Task: estimate the r2SCAN+rVV10 result for the reaction Hf* + 4 F* + 2 PMe3(g) → HfF4(PMe3)2(g) at the added Hf atom (originally bonded to 6 F) on HfF4(100) with one added HfF4 unit (1.52 nm² cell) (remark: not checked against measurements).
Answer: ΔE_overall per atom removed 0.34 eV